At the DFT (PBEsol) level, V_Ti× (site 3 of 6) in Ti₂CoCu in No. 99 (vs. pure elements, 48 atoms/cell) shows a defect formation energy of 2.96 eV.